Computed values

[SevenNet-0 (machine-learned potential)] FePt₅ intermetallic (space group P-62m): elastic modulus C44 = 29.94 GPa, Poisson's ratio (Voigt–Reuss–Hill average) = 0.418, longitudinal wave velocity of the polycrystalline aggregate = 4.007 km/s, transverse acoustic velocity v_T in polycrystalline form = 1.506 km/s, θ_D from the mean sound velocity = 206.4 K
[PBEsol] Pt₂AuZn₇ intermetallic (space group P3m1), (11-20) surface, 8.5 Å film: surface energy σ = 1.00 J/m²
[r²SCAN] calcium sulfide (Ca₆S₅) (space group C2/m), (010) surface, 17.9 Å film: ionisation energy = 2.93 eV
[PBEsol] lanthanum gold gallium silicide (LaAu₂GaSi) (space group P4/nmm): V/N = 19.7 Å^3/atom
[PBEsol] CaZnPH (space group R-3m), (11-20) surface, 9.9 Å film: calculated direct band gap = 0.938 eV
[LDA] Co3Ge2 (space group R-3m): calculated energy gap = 0.00 eV
[PBEsol] MgMnRh2 (space group P4/mmm), Cr substituting for Mn, 1 in 8: near-Fermi-level density of states (DOS, window half-width ≈ 0.4 eV) = 0.694 states/eV per atom, spin polarization P close to the Fermi level = -6.22 %, total magnetic moment per cell = 0.956 μ_B, largest single-site spin moment (m_max) = 3.526 μ_B
[HSE06] MgSc₂Au₄In intermetallic, slab model of the (11-20) surface, about 12 Å thick ({110} on the underlying cubic axes): near-Fermi-level density of states (DOS, window half-width ≈ 0.2 eV) = 0.405 states/eV per atom
[r²SCAN] KCaClBr₂ (space group Cmcm), (100) surface, 8.4 Å film: surface energy σ = 0.39 J/m²
[LDA] ZrNbFe2AsP (space group Pmn21) (remark: doubtful: it includes the strain energy of another functional's geometry): mixing enthalpy with respect to Pmn21 ZrNbFe₂P₂ and Pmn21 ZrNbFe₂As₂ = 7.070 meV per atom
[WC] Au₃Sn₄ intermetallic (space group C2/m), (100) surface, 3.8 Å film (remark: doubtful: it includes the strain energy of another functional's geometry): surface energy σ = 0.94 J/m²
[r²SCAN] In2MnZr2Se6 (space group C2/m): V/N = 27.0 Å^3/atom